{"formula": "SnP2O7", "sg": "No. 14", "case": "at 600 K", "xc": "DFT-r2SCAN", "median free path (heat carriers) [nm]": 2.5, "median speed (heat carriers) [km/s]": 2.6, "median lifetime (heat carriers) [ps]": 1.1}
{"formula": "CeKF4", "sg": "No. 62", "xc": "r2SCAN+U", "isochoric specific heat at 298 K [J/(g K)]": 0.530}
{"formula": "W2Li2O7", "sg": "No. 2", "xc": "DFT-r2SCAN", "rms displacement at 298 K (O, a) [Å]": 0.100, "rms displacement at 298 K (O, b) [Å]": 0.099, "rms displacement at 298 K (O, c) [Å]": 0.111}
{"formula": "antiperovskite PbSr3O", "case": "holes", "xc": "r2SCAN+SOC", "remark": "The undoped crystal's own electrons and holes change the coefficient by 10 μV/K or more up to 10¹⁹ per cm³ at 300 K, up to 10¹⁹ at 600 K and up to 10²⁰ at 900 K, and the second set's often at heavier doping and lower temperature too. Those values hang on the gap, and on giving electrons and holes the same relaxation time. r2SCAN usually makes a gap too narrow. HSE06 gives these bands a gap of 0.02 eV", "highest power factor over relaxation time (with a coefficient of at least 100 microvolt per K, 900 K) [×10¹⁰ W/(m K² s)]": 15}
{"formula": "TaSbO5", "sg": "C2/c", "xc": "DFT-r2SCAN", "mean phonon frequency (Ta) [cm-1]": 177, "mean phonon frequency (Sb) [cm-1]": 260, "mean phonon frequency (O) [cm-1]": 471}
{"formula": "AlSrSi5O2N7", "sg": "No. 1", "xc": "DFT-r2SCAN", "remark": "signs depend on the cell's orientation", "ions' part of the Pockels coefficient (r22) [pm/V]": 3.47, "ions' part of the Pockels coefficient (r11) [pm/V]": 2.60, "ions' part of the Pockels coefficient (r12) [pm/V]": -1.72, "ions' part of the Pockels coefficient (r23) [pm/V]": 1.56, "ions' part of the Pockels coefficient (r62) [pm/V]": 0.97, "ions' part of the Pockels coefficient (r33) [pm/V]": -0.82}
{"formula": "NaBa4Bi3O12", "sg": "Im-3m", "case": "electrons", "xc": "r2SCAN+SOC", "Seebeck coefficient at 900 K (doping 1e+18 per cm³) [μV/K]": -493, "Seebeck coefficient at 900 K (doping 1e+19 per cm³) [μV/K]": -303, "Seebeck coefficient at 900 K (doping 1e+20 per cm³) [μV/K]": -131}
{"formula": "Na2CaP2O7", "sg": "P-1", "case": "at 300 K", "xc": "DFT-r2SCAN", "lattice thermal conductivity (a) [W/(m K)]": 1.4, "lattice thermal conductivity (b) [W/(m K)]": 1.5, "lattice thermal conductivity (c) [W/(m K)]": 1.3}